Calculated properties

cubic Al$_{2}$CoFe (Fm$\bar{3}$m) was studied in HISS, where its theoretical energy gap equals 0.00 eV. Within WC, the $\mathrm{Ge_{Si}}^{0}$ defect in tetragonal ordered Ge$_{0.9}$Si$_{0.1}$ (I$\bar{4}$) (Si-rich case, periodic cell with 40 atoms) (remark: doubtful: it includes the strain energy of another functional's geometry) is found to have a defect formation enthalpy ΔH$_{f}$ of -0.05 eV. a (0001)-oriented rhombohedral Zr$_{3}$N$_{2}$ surface (R$\bar{3}$c) (7.8 Å thick) was studied in GGA-PBEsol, where its workfunction equals 4.42 eV. a (100)-oriented triclinic SnCsSe$_{3}$ surface (P$\bar{1}$) (5.9 Å thick) was studied in GGA-PBEsol, where its CBM depth below vacuum equals 3.42 eV. rhombohedral Al$_{12}$NiCo$_{3}$Ta$_{8}$ (R$\bar{3}$m) was studied in GGA-PBEsol, where its DOS near E$_{F}$ (about ±0.4 eV) equals 0.738 states/eV per atom and its formation energy referenced to the R$\bar{3}$m phases of Ta$_{2}$NiAl$_{3}$ and Ta$_{2}$CoAl$_{3}$ equals 1.264 meV atom⁻¹. Within r²SCAN, the (100) face of tetragonal GaAs (gallium arsenide) (P4$_{2}$/mnm) (6.9 Å thick) is found to have a surface energy γ of 0.47 J m-2. In experiments on GaAs (zinc-blende, F-43m), the surface energy is 0.86 J/m² ((110) face). Within SG4, a (100)-oriented tetragonal Bi$_{4}$Ni surface (P4/nbm) (13.0 Å thick) is found to have a theoretical energy gap of 0.00 eV. tetragonal PtIr (P4/nmm) was studied in HSE, where its DOS near E$_{F}$ (about ±0.4 eV) equals 0.827 states/eV per atom. The (100) surface of CdZn4Te5 (I-4) (14.6 Å film) was studied in HSE, where its ionization energy equals 5.78 eV. SrCoO6At (P312) was studied in GGA-PBEsol, where its formation energy from the elements equals -1.27 eV/atom. Within HSE, the $\mathrm{Al_{Si}}$ defect (6-fold site) in monoclinic Cu$_{4}$Yb$_{3}$Si$_{4}$ (C2/m) (1 of 12 replaced) is found to have a DOS near E$_{F}$ (about ±0.4 eV) of 0.503 states/eV per atom. Within HSE, the $\mathrm{V_{Te}}^{0}$ defect (6-fold site) in orthorhombic La$_{4}$Te$_{7}$ (Cmm2) (La-rich case, periodic cell with 33 atoms) (remark: doubtful: it includes the strain energy of another functional's geometry) is found to have a defect formation enthalpy ΔH$_{f}$ of -1.26 eV. orthorhombic Zn$_{6}$S$_{5}$Se (C222) was studied in HSE, where its theoretical maximum bandgap in the neighbourhood of the Fermi energy equals 3.170 eV and its theoretical energy gap between occupied and unoccupied states equals 3.170 eV. tetragonal Al$_{2}$Ti$_{2}$Hf (P4/mbm) was studied in rVV10, where its theoretical energy gap equals 0.00 eV. tetragonal Ir$_{4}$CaSi$_{2}$ (P4$_{2}$/mnm) was studied in GGA-PBEsol, where its DOS near E$_{F}$ (about ±0.4 eV) equals 0.633 states/eV per atom. Within r2SCAN+D3(BJ), the $\mathrm{Ga_{P}}^{0}$ defect in monoclinic AlGaPSb (P2/m) (32 atoms per supercell) (remark: doubtful: the moment doesn't fit the electron count, so bands are partly filled on this k-mesh) is found to have a M$_{tot}$ per cell of 0.503 Bohr magnetons and a maximum spin magnetic moment on a single atom of 0.066 Bohr magnetons. A (11$\bar{2}$0) thin film of LuFrS$_{2}$ (thickness t ≈ 8 Å (ordered-cell indices), Cs substitution at the outermost Fr sites) was studied in HISS, where its theoretical min. direct gap equals 3.693 eV. a (010)-oriented monoclinic V$_{2}$MgSe$_{4}$ surface (C2/m) (8.5 Å thick) was studied in DFT-LDA, where its workfunction equals 4.95 eV. Within r²SCAN, a neutral In-on-Ag antisite (site 2 of 5) in Ag14InSn (P4/mmm) (32-atom cell, from the pure elements) (remark: doubtful) is found to have a defect formation enthalpy ΔH$_{f}$ of -0.13 eV. monoclinic Ni$_{5}$Pt$_{2}$Fe$_{2}$Mn (C2/m) was studied in GGA-PBEsol, where its DOS near E$_{F}$ (about ±0.4 eV) equals 0.987 states/eV per atom, its spin polarization ratio near the Fermi energy equals -27.74 % and its maximum spin magnetic moment on a single atom equals 3.222 Bohr magnetons. a (001)-oriented monoclinic HgK$_{2}$Cl$_{4}$ surface (C2/m) (13.8 Å thick) was studied in DFT-LDA, where its CBM depth below vacuum equals 3.36 eV. Within r²SCAN, Sn substituting for P (next to 1 Al and 3 Ga) in Ga7AlN6P2 (P3m1) (1 in 8) is found to have a cell length a of 3.297 angstrom, a c lattice constant of 22.55 angstrom, an average bond length at the dopant site (4 nearest neighbors) of 2.637 angstrom and a ΔV/V (per-atom volumes) of 0.394 %. The $\mathrm{Ag_{Ir}}$ defect (site 3 of 3) in orthorhombic Ga$_{3}$Ir$_{4}$ScLa$_{2}$ (C222) (1 of 12 replaced) was studied in rMS-RPBEl, where its DOS near E$_{F}$ (about ±0.4 eV) equals 0.547 states/eV per atom. The $\mathrm{Sn_{P}}$ defect (site 2 of 2) in monoclinic ordered InP$_{0.6}$As$_{0.4}$ (C2/m) (1 of 9 replaced) was studied in r²SCAN, where its energy of substitution equals 0.69 eV. The $\mathrm{Ge_{Ga}}$ defect (4-fold site) in orthorhombic Al$_{4}$Ga$_{3}$AgCa$_{2}$ (C222) (1 of 9 replaced) was studied in rMS-RPBEl (remark: doubtful: it includes the strain energy of another functional's geometry), where its energy of substitution equals 0.13 eV. Within GGA-PBEsol, In substituting for Mg in MgTi2Sn (P4/mmm) (1 in 8) is found to have a DOS near E$_{F}$ (about ±0.4 eV) of 0.992 states/eV per atom. Within r²SCAN, monoclinic Zn$_{3}$Hg$_{2}$Se$_{3}$STe (Pm) is found to have an avg. distance from Se to its 4 NNs of 2.578 angstrom and an avg. distance from S to its 4 NNs of 2.488 angstrom. The $\mathrm{V_{Cu}}^{0}$ defect (next to 8 Cu and 2 W) in monoclinic Cu$_{4}$W (Pm) (30 atoms per supercell) was studied in vdW-DF-cx, where its DOS near E$_{F}$ (about ±0.4 eV) equals 0.561 states/eV per atom. A neutral C interstitial in Sr3LaPt8 (Cm) (36-atom cell, from the pure elements) was studied in BEEF-vdW (remark: doubtful: it includes the strain energy of another functional's geometry), where its defect formation enthalpy ΔH$_{f}$ equals 2.34 eV. a (100)-oriented tetragonal Pt$_{2}$MnZr surface (I4/mmm) (6.0 Å thick) was studied in mBEEF (remark: doubtful: it includes the strain energy of another functional's geometry), where its surface energy γ equals 1.75 J m-2. Within RS-DDH, the $\mathrm{N_{O}}$ defect (site 2 of 4) in orthorhombic SiO$_{2}$ (silica) (Pmma) (1 of 24 replaced) is found to have a theoretical energy gap between occupied and unoccupied states of 6.314 eV, a M$_{tot}$ per cell of 1 Bohr magnetons and a maximum spin magnetic moment on a single atom of 0.623 Bohr magnetons. The $\mathrm{Fe_{Al}}$ defect in 211 MAX phase AlTa$_{2}$C (1 of 8 replaced) was studied in r²SCAN (remark: doubtful), where its M$_{tot}$ per cell equals 3.578 Bohr magnetons.